| crystal | space group | case | theory | result |
|---|---|---|---|---|
| Pd3Cu13 | Amm2 | neutral Pd vacancy (VPd) (next to 11 Cu and 1 Pd), 32-atom supercell | HSE06 hybrid DFT | average DOS within approximately ±0.4 eV of the Fermi level 0.219 states/eV per atom |
| Nb4SiC2 | Cmcm | neutral Nb vacancy (4-fold site), 42-atom cell | r2SCAN meta-GGA | mean radial displacement of the defect's first coordination shell (positive outward) 0.072 Å; maximum host-atom displacement 0.091 Å |
| Cd3PbTa4O14 | R-3m | - | r2SCAN meta-GGA | average electron effective mass 0.71 m_0 |
| Ca2PdAl3 | R-3m | neutral Al vacancy (VAl), 24-atom simulation cell, with respect to the elemental phases | DFT (PBEsol) | energy of formation 1.6 eV |